| formula | symmetry | case | theory | result |
|---|---|---|---|---|
| NbW2C3 | P-6m2 | P3m1 order with 33% unlike pairs | PET-OMat-S (machine-learned potential) | Voigt–Reuss–Hill shear modulus 74.38 GPa; modulus of elasticity (Hill average) 203.5 GPa; ν (Hill average) 0.368 |
| VPt2Si3 | Pmc21 | - | PET-OMAD-S (machine-learned potential) | Voigt–Reuss–Hill shear modulus 92.35 GPa; modulus of elasticity (Hill average) 237.6 GPa; ν (Hill average) 0.286; longitudinal sound speed in the polycrystalline material 5.466 km s⁻¹; polycrystalline transverse sound velocity 2.991 km s⁻¹; Debye temperature from elastic wave velocities 411.1 K |